Computed values

amorphous multicomponent oxide with In, Ga and Zn cations in a mole ratio of 5:1:3, O atom (neighbours Zn at 2.00 Å (which has 4 O), In at 2.17 Å (6 O), In at 2.17 Å (5 O), In at 2.20 Å (5 O); 2.75 Å from the defect) at an O vacancy (charge +2; the missing O was bonded to 3 In and 1 Zn; nearest metals In at 2.3 Å, In at 2.3 Å, Zn at 2.6 Å, In at 2.6 Å and In at 3.7 Å), 1 eV smearing, energy calibration from the experimental ZnO peak position / LAK with a full core hole on r2SCAN geometries (remark: not checked against measurements; a learned potential made the glass) / oxygen K-edge photoabsorption cross section at peak 1 of 4: 0.66 Mb / maximum cross-section σ_max of O K-edge absorption peak 2 of 4: 0.64 Mb / σ_peak (O K-edge XAS, peak 3 of 4): 0.81 Mb / σ_abs at the 4th of 4 O K-edge maxima: 0.55 Mb
PdLiH in P4/mmm, no. 123, geometry optimized at the r²SCAN level / LAK + Boltzmann transport with a constant mean free path (remark: not checked against measurements) / relative resistivity change in a transverse magnetic field (orbital effect, averaged over three axes, B times mean free path of 100 T nm): 0.16 % / relative resistivity change in a transverse magnetic field (orbital effect, averaged over three axes, B times mean free path of 1000 T nm): 8.7 % / three-axis-averaged longitudinal orbital magnetoresistance at Bλ = 100 T·nm: 0.014 % / three-axis-averaged longitudinal orbital magnetoresistance at Bλ = 1000 T·nm: 0.76 %
α-cristobalite SiO2(101) with 4.9 single silanols per nm², surface O atom (bonded to H, and to Si of the adsorbate; accepting an H bond from O, donating an H bond to O; 0.8 Å above the adsorbate-free surface's top heavy atom) beside reacted SiCl2 (turned into Cl2HOSi (with OH from the slab, on Si)), coverage 0.61 per nm² / PBEsol ΔSCF on r2SCAN+rVV10 geometries (remark: its lab check passed, but had no case like this; other products may be lower) / binding energy E_b of the oxygen 1s level with respect to the vacuum level of the surface without adsorbates (calibrated to one measured line): 538.20 eV / ΔBE(O 1s) vs. the substrate peak: 0.26 eV
post-reaction complex of the ligand exchange GeCl4 + AlH3 → GeHCl3 + AlH2Cl in the gas phase, singlet state / ωB97X-D3(BJ) / r(Al–Cl) for the bond made in the reaction: 2.14 Å / aluminum-chlorine bond order from Mayer analysis for the bond that the reaction forms: 1.01
first intermediate in the aqueous cleavage of the Zr-O bond of Zr(OH)2F-OZr(OH)3 (a cluster model of ZrO2) by H2O2 (keeping its O-O bond), 3 further explicit waters, etchant at 1 mol/L, a path on which the metal first binds the new group; at this point: with the bond whole and a new group other than water on the metal / B3LYP-D4/C-PCM / interatomic distance r(Zr-O) for the bond to the departing group: 2.124 Å
N2H4(ads) → NH2NH(ads) + H(ads) on Mo(110) at a PhEt precoverage of 1.1 nm⁻², 1.75 nm² cell, PhEt: ethylbenzene / rev-vdW-DF2 (remark: this method missed its lab check on clean surfaces' barriers; the clean surface's cell may differ in width) / difference in gas-referenced transition-state energy between the covered and clean surfaces (covered − clean): 0.11 eV
clean Si(001)-2x1, one subsurface Ga just under the site, reaction Si2H6(g) → Si2H5* + H* (dissociative adsorption) at the two atoms of one dimer (bare Si and bare Si), slab model with a 2.36 nm² lateral cell / transition-state theory on rev-vdW-DF2//r2SCAN+rVV10 (remark: r2SCAN+rVV10 missed its lab check on barriers) / lg(r/s⁻¹) per free surface site, gas → TS, 1 Torr, 400 °C: 3.3 / lg(r/s⁻¹) per free surface site, gas → TS, 1 Torr, 600 °C: 2.8 / lg(r/s⁻¹) per free surface site, gas → TS, 1 Torr, 800 °C: 2.6 / lg(r/s⁻¹) per free surface site, gas → TS, 1 Torr, 1000 °C: 2.4 / log10 of the rate constant in s⁻¹ from the adsorbed state at 400 °C: 10.9 / log10 of the rate constant in s⁻¹ from the adsorbed state at 600 °C: 11.1
(2×1) reconstruction of clean Si(001), band of the bend of GeH bonded to three Si (2 modes per cell) at the reacting site after the step AsH3(g) → AsH2* + H* (at neighbouring atoms of two dimers in one row (bare Ge and bare Ge)), computational cell 2.4 nm² in area / r2SCAN+rVV10 (remark: the product may have lower forms) / intensity-weighted centroid of the harmonic frequencies: 560 cm⁻¹ / harmonic frequency with H replaced by D: 399 cm⁻¹